Simulation summary

Task: estimate the PBEsol result for L11 CuPt (R-3m) (+2% biaxial strain in the (0001) plane, other dimensions held).
Answer: density of states within about 0.2 eV of the Fermi level 0.489 states/eV per atom and mean Fermi velocity 6.572 10⁵ m/s

Q: What does PBEsol give for tetragonal MgO4PdSr2 (P4/mmm)?
A: The density of states within about 0.2 eV of the Fermi level is 0.432 states/eV per atom.

Task: estimate the WC result for MnS (P63/mmc) (remark: doubtful).
Answer: density of states within about 0.2 eV of the Fermi level 0.080 states/eV per atom

Q: What does LAK give for cubic Ni2RuSn (Fm-3m)?
A: The density of states within about 0.2 eV of the Fermi level is 1.021 states/eV per atom and the mean Fermi velocity is 1.728 10⁵ m/s.

Q: What does PBE give for rock-salt lanthanum monosulfide (-1% biaxial strain in the (001) plane)?
A: The density of states within about 0.2 eV of the Fermi level is 0.574 states/eV per atom, the mean Fermi velocity is 6.888 10⁵ m/s, the energy relative to the unstrained cell is 3.654 meV/atom and the mean in-plane stress, positive in tension is -2.286 GPa.

Task: estimate the PBEsol result for gallium-I (-3.6% biaxial strain in the (001) plane, other dimensions held).
Answer: density of states within about 0.2 eV of the Fermi level 0.180 states/eV per atom, energy relative to the unstrained cell 25.84 meV/atom and mean in-plane stress, positive in tension -6.555 GPa

Q: What does r²SCAN give for C49 zirconium disilicide (+1% biaxial strain in the (001) plane)?
A: The density of states within about 0.2 eV of the Fermi level is 0.215 states/eV per atom.

Task: estimate the RPBE+SOC result for MoIr2Si6 (P-3m1) (at 5 GPa).
Answer: density of states within about 0.2 eV of the Fermi level 0.350 states/eV per atom

Q: What does PBE give for rhombohedral C2TaTi (R-3m) (on the lattice of VTaC2)?
A: The density of states within about 0.2 eV of the Fermi level is 0.282 states/eV per atom and the mean Fermi velocity is 6.872 10⁵ m/s.

Q: What does PBE+D4 give for monoclinic copper indium telluride (C2/m)?
A: The density of states within about 0.2 eV of the Fermi level is 0.635 states/eV per atom and the mean Fermi velocity is 6.076 10⁵ m/s.

Q: What does PBE give for cubic FGaH (F-43m) (at 12 GPa)?
A: The density of states within about 0.2 eV of the Fermi level is 0.549 states/eV per atom and the mean Fermi velocity is 3.048 10⁵ m/s.

Q: What does PW91 give for monoclinic GePb3Sn4 (Pm)?
A: The density of states within about 0.2 eV of the Fermi level is 0.212 states/eV per atom.

Q: What does PBE give for theta-tantalum mononitride (P-6m2) (-4.5% biaxial strain in the (0001) plane, other dimensions held)?
A: The density of states within about 0.2 eV of the Fermi level is 0.029 states/eV per atom, the energy relative to the unstrained cell is 129.6 meV/atom and the mean in-plane stress, positive in tension is -47.37 GPa.

Q: What does r²SCAN+rVV10 give for orthorhombic Mo3NbTa3W (Cmm2) (+1% biaxial strain in the (001) plane, other dimensions held)?
A: The density of states within about 0.2 eV of the Fermi level is 0.722 states/eV per atom.

Task: estimate the r²SCAN result for C15 Ir2Sr.
Answer: density of states within about 0.2 eV of the Fermi level 0.965 states/eV per atom

Q: What does BLYP give for trigonal Au2O4PbSn (P-3m1)?
A: The density of states within about 0.2 eV of the Fermi level is 0.334 states/eV per atom.